{"compound": "MgTaRuIr", "space_group": "No. 216", "system": "(110) slab, thickness t = 6.6 Å", "method": "DFT-PBEsol", "E_vac − EF [eV]": 4.4}
{"compound": "ScHfCo2", "space_group": "No. 123", "system": "(110) slab, thickness t = 6.6 Å", "method": "DFT-r2SCAN", "E_vac − EF [eV]": 4.2}
{"compound": "TaMo7", "space_group": "No. 166", "system": "(10-10) slab, thickness t = 3.9 Å", "method": "DFT-HSE06", "E_vac − EF [eV]": 4.1}
{"compound": "lithium superoxide", "space_group": "No. 61", "system": "(100) slab, thickness t = 7.7 Å", "method": "TASK", "E_vac − EF [eV]": 5.4}
{"compound": "Au3In", "system": "(001)-oriented film, thickness ~10 Å, Sb replacing the outermost In atoms", "method": "LDA+SOC", "remark": "doubtful", "E_vac − EF [eV]": 4.9}
{"compound": "V7W6", "space_group": "No. 166", "system": "(10-11) slab, thickness t = 8.4 Å", "method": "DFT-r2SCAN", "E_vac − EF [eV]": 4.3}
{"compound": "Zr2PdAl", "system": "(110)-oriented film, with a thickness of about 11 Å", "method": "TM", "E_vac − EF [eV]": 3.9}
{"compound": "Zr2O", "system": "(010)-oriented film, thickness ~8 Å, Sn replacing the outermost Zr atoms", "method": "DFT-r2SCAN", "E_vac − EF [eV]": 4.2}
{"compound": "SnAs", "system": "(10-10) film, about 10 Å thick, with Sb for the outermost As", "method": "DFT-r2SCAN", "E_vac − EF [eV]": 4.6}
{"compound": "Sc3Mn2PdGe3", "space_group": "No. 38", "system": "(010) slab, thickness t = 22.5 Å", "method": "DFT-PBEsol", "remark": "not the ground state", "E_vac − EF [eV]": 3.5}
{"compound": "La2AuGe", "space_group": "No. 225", "system": "(110) slab, thickness t = 10.5 Å", "method": "WC", "E_vac − EF [eV]": 2.4}
{"compound": "SrNiCu2", "space_group": "No. 166", "system": "(10-10) slab, thickness t = 4.7 Å", "method": "DFT-r2SCAN", "E_vac − EF [eV]": 3.1}
{"compound": "Co4NiCu2", "space_group": "No. 160", "system": "(11-20) slab, thickness t = 4.9 Å", "method": "DFT-r2SCAN", "E_vac − EF [eV]": 4.5}
{"compound": "FeCo5", "space_group": "No. 65", "system": "(010) slab, thickness t = 21.0 Å", "method": "DFT-HSE06", "E_vac − EF [eV]": 4.1}
{"compound": "MoVC2", "system": "(10-10)-oriented film, thickness ~10 Å, Ge replacing the outermost C atoms", "method": "DFT-PBEsol", "E_vac − EF [eV]": 5.0}
{"compound": "InGaSeTe", "system": "Mg substituting for In in a sheet, 1 in 9", "method": "DFT-r2SCAN", "remark": "doubtful", "E_vac − EF [eV]": 5.3}